Task: estimate the r2SCAN on a learned potential's geometries result for one additional F atom incorporated in an amorphous Ru80P20 matrix (mean over cells) (remark: a learned potential made the glass; too high, as those sites weren't relaxed in DFT).
Answer: median ΔE of the other sites relative to the lowest-energy site 1.85 eV